| formula | system | theory | remark | result |
|---|---|---|---|---|
| bare Ru(0001) | reaction RuCpEt(CO)2 → Ru(C5H5)Et(CO)* + CO* (RuCpEt(CO)2 = dicarbonyl(cyclopentadienyl)(ethyl)ruthenium) at a full inhibitor layer of bis(dimethylamino)dimethylsilane (bound by SiMe2(NMe2)2 → SiC6H17N2* + ½ H2; 1.9 per nm²), less one molecule per cell,, 1.57 nm² cell | r2SCAN+rVV10 | an unconfirmed saddle | reacting Ru-C distance at the transition state (shorter of two) 1.85 Å; reacting Ru-C distance at the transition state (longer of two) 2.55 Å |
| pristine Cu(111) | reaction Ru(tmm)(CO)3 → Ru(tmm)(CO)2* + CO* (Ru(tmm)(CO)3 = tricarbonyl(trimethylenemethane)ruthenium) at a full inhibitor layer of hexafluoroacetylacetone (enol) (bound by Hhfac → C5HO2F6* + ½ H2; 2.7 per nm²), less one molecule per cell,, cell footprint 1.48 nm² | r2SCAN+rVV10 | the inhibitors move aside, over an unknown barrier | reacting Ru-C distance at the transition state 2.67 Å; reacting C-Cu distance at the transition state 1.85 Å |